Calculated properties

compound	space group	system	method	remark	result
CsRbAg₆TeS₃	Cm	-	PBEsol	-	E_form -0.4 eV/atom
In3PAs2	P-3m1	(10-10) surface, 3.4 Å film	HISS	-	WF 4.5 eV
Fe₃Si₄	C2/m	(010) surface, d_slab = 3.6 Å	MS1	-	magnetic moment 1.1 μB/atom
Cs₂AsBr₅	I4mm	neutral cesium-site vacancy (VCs), 32 atoms per supercell, pure elements as reference	LAK	doubtful: it includes the strain energy of another functional's geometry	E_form 5.1 eV
CsCl-type LaTl	Pm3̄m	-	mBEEF	doubtful: it includes the strain energy of another functional's geometry	E_form -0.6 eV/atom
Ag₆Au₂Al	Immm	-	HSE06	-	calculated E_gap 0.0 eV
Cs₂TlSb	Imm2	(010) surface, d_slab = 9.4 Å	WC	-	ionization potential 1.9 eV
LiTaIrAl	F4̄3m	(110) surface, d_slab = 15.1 Å	HSE06	-	calculated E_gap 0.0 eV